ZrSSe (Se-Zr-S upward) on ZrS2, AbC AcB stacked heterobilayer, atomic planes listed from the bottom, A/B/C for anions, layers strained to share one in-plane unit cell
functional: HSE06 on r2SCAN+rVV10 geometries
remark: not checked against measurements
VBM at Γ relative to the vacuum level above: -6.368 eV
projected weight of the highest-energy valence band state on layer 1 from the bottom: 0.00 %
projected weight of the highest-energy valence band state on layer 2 from the bottom: 100 %
M-valley conduction band edge Ec relative to the vacuum level on the upper side: -5.002 eV
layer 1 character of the conduction-band minimum (bottom layer = 1): 1 %
layer 2 character of the conduction-band minimum (bottom layer = 1): 99 %

a bilayer of α-In2Se3-type In2Te3 (fourfold side down) on α-In2Se3-type In2Te3 (fourfold side up) in AcBbA CbBaC stacking, sites lettered from the bottom, anions in capitals
functional: r2SCAN+rVV10
remark: not checked against measurements
valence band edge relative to the vacuum level above the top surface (at 0.29 of the distance from Γ to M): -5.789 eV
projected weight of the highest-energy valence band state on layer 1 from the bottom: 50 %
projected weight of the highest-energy valence band state on layer 2 from the bottom: 50 %
CBM at Γ vs. vacuum (top surface): -4.996 eV
layer 1 character of the conduction-band minimum (bottom layer = 1): 50 %
layer 2 character of the conduction-band minimum (bottom layer = 1): 50 %

bilayer of GaSe-type In2SSe (S-In-In-Se from the bottom) in AbbA BaaB stacking, site order: bottom to top, uppercase = anion
functional: LDA
remark: not checked against measurements
VBM energy with the top-side vacuum level set to zero: -5.871 eV
conduction band minimum relative to the top vacuum level: -4.644 eV

In2S3/In2S3 bilayer with α-In2Se3-type layers, octahedral sides outward and stacking sequence AcBbA BcCaB, P = 1 GPa along the layer normal, ABC notation starting at the bottom, uppercase for anion sites
functional: optB86b-vdW
remark: not checked against measurements; a layer's own planes slip at some shifts, so it may keep its form only by symmetry
VBM energy with the top-side vacuum level set to zero: -7.159 eV
conduction band minimum relative to the top vacuum level: -6.223 eV

a bilayer of MoSiGeN4 (N-Ge-N-Mo-N-Si-N from the bottom) on WSi2N4 in AbBcBbA CbBaBbC stacking, sites lettered from the bottom, anions in capitals, strained to a common lattice
functional: optB86b-vdW
remark: not checked against measurements
VBM energy with the top-side vacuum level set to zero: -4.697 eV
conduction band minimum relative to the top vacuum level: -3.910 eV